| formula | space group | theory | result |
|---|---|---|---|
| monoclinic TlPu(SO4)2 | C2/m | r²SCAN | E(VB) − E(VB−1) in the spin channel of the valence-band maximum 0.17 eV; energy distance to the opposite-spin VBM 2.81 eV |
| tetragonal Cs2RuCl4F2 | I4/mmm | r2SCAN+rVV10 | ab-plane hole mass 8.5 m0; hole mass parallel to the c-axis 25 m0 |
| NiPt3Al4 | R3 | r²SCAN | bulk resistivity times mean free path along the axis where the product is largest 37.8 ×10⁻¹⁶ Ω m² |
| hexagonal WCo7 | P-6m2 | r²SCAN | theoretical E_gap with SO coupling 0.00 eV |